Calculated properties

Crystal & Symmetry & Theory & r2SCAN electron-phonon coupling constant λ at a doping of 0.1 holes per atom & Allen–Dynes log-average phonon frequency (0.1 holes/atom, r2SCAN) [meV] & r2SCAN superconducting transition temperature from anisotropic theory with 0.1 holes per atom [K] & r2SCAN superconducting transition temperature at a doping of 0.1 holes per atom [K] \\
\hline
cubic ordered Ga$_{0.25}$Al$_{0.75}$Sb & P$\bar{4}$3m & DFT-r2SCAN & 0.35 & 14.2 & 0.2 & 0.2 \\